| compound | symmetry | case | theory | remark | result |
|---|---|---|---|---|---|
| W7Co | C2/m | - | EAM (force field) | not the ground state | shear modulus (Hill average) 136.3 GPa; Young's modulus (Hill average) 348.8 GPa; Poisson's ratio (Hill average) 0.280; longitudinal speed of sound in a polycrystal 4.984 km/s; transverse speed of sound in a polycrystal 2.757 km/s; elastic Debye temperature 366.2 K |
| HfZrC2 | Cm | - | r²SCAN | - | lattice constant a 10.45 Å; lattice constant b 4.673 Å; lattice constant c 6.609 Å; density 9.556 g/cm³; mean distance to the nearest neighbour 2.325 Å; β of the conventional cell 108.4 ° |
| PdSi (palladium monosilicide) | F-43m | at 12 GPa | GGA-PBEsol | without LO-TO splitting | top optical phonon 395 cm-1 |
| Hg2ZnTe3 | C2 | -1% biaxial strain in the (100) plane | GGA-PBEsol | without LO-TO splitting | top optical phonon 199 cm-1 |
| ordered Hf0.4Ti0.6N | R-3m | -0.5% uniaxial strain along [0001] | GGA-PBE | - | volume 10.4 Å³/atom |
| In4Se3S | P3m1 | -1% uniaxial strain along [1-100] | MACE-MPA-0+D3(BJ) (machine-learned potential) | - | energy relative to the unstrained cell 0.542 meV/atom; uniaxial stress, positive in tension -0.588 GPa |
| PbS | - | sheet | GGA-PBEsol | - | electron affinity 2.88 eV |
| PtNiSi2 | Pmc21 | +2% uniaxial strain along [010], other dimensions held | MACE-MPA-0 (machine-learned potential) | - | energy relative to the unstrained cell 3.848 meV/atom; uniaxial stress, positive in tension 4.358 GPa |